DFT results

We ran HSE on Sn on Ga's site next to interstitial F in wurtzite GaN [P63mc] (charge +1, spin 1/2, about C1 symmetry, nucleus: Ga with 4 N at 1.95 to 1.96 Å, 2.68 Å from the atom with the most spin) and found that its nuclear quadrupole coupling constant (NQCC) of gallium-69 is -2.81 MHz, its nuclear quadrupole coupling asymmetry η is 0.72, its net unpaired spin inside the atomic Voronoi polyhedron is -0.001 electrons, its net s-electron spin within the atom's projector augmented-wave sphere is -0.002 electrons, its p-orbital spin population in the atom's PAW sphere is -0.005 electrons and its d-orbital spin population in the atom's PAW sphere is 0.002 electrons.